{"formula": "[Mg(C6H4O2)(H2O)4] species in an aqueous medium", "case": "octahedral, singlet, ligand bound by 2 phenolic O; ligand, in any protonation state: catecholate", "xc": "ωB97M-V/SMD//B3LYP-D4 with no outer waters", "IAO charge on Mg [e]": 1.65, "intrinsic atomic orbital charge on the catecholate ligand [e]": -1.84, "average H2O ligand charge (IAO) [e]": 0.05, "IAO charge on the most positive H [e]": 0.432}
{"formula": "aqueous [Mg(C2H6O7P2)(H2O)4]", "case": "octahedral, singlet, ligand bound by 2 phosphoryl O, protonated at alcohol O and phosphoryl O ×2; ligand, in any protonation state: 1-hydroxyethane-1,1-diphosphonate", "xc": "ωB97M-V/SMD//B3LYP-D4 with no outer waters", "IAO charge on Mg [e]": 1.65, "intrinsic atomic orbital charge on the 1-hydroxyethane-1,1-diphosphonate ligand [e]": -1.79, "average H2O ligand charge (IAO) [e]": 0.03, "IAO charge on the most positive H [e]": 0.432}
{"formula": "[MgF(OH)(H2O)4] species in an aqueous medium", "case": "distorted octahedral singlet complex", "xc": "ωB97M-V/SMD//B3LYP-D4 with no outer waters", "IAO charge on Mg [e]": 1.66, "intrinsic atomic orbital (IAO) partial charge of the F ligand [e]": -0.92, "average H2O ligand charge (IAO) [e]": 0.02, "sum of IAO atomic charges over the OH ligand [e]": -0.82, "IAO charge on the most positive H [e]": 0.429}